Calculated properties

titanium iridium nickel silicide TiIrNi2Si4 in Pm, #6
functional: DFT (PBEsol)
average Ni-site bond length (first coordination sphere): 2.474 Å